The neutral Ti vacancy (V_Ti) in TiPdNiAl in F-43m (32-atom host supercell, chemical potentials taken from the elemental phases) was studied in SCAN (remark: doubtful: it includes the strain energy of another functional's geometry), where its defect formation energy equals 1.74 eV.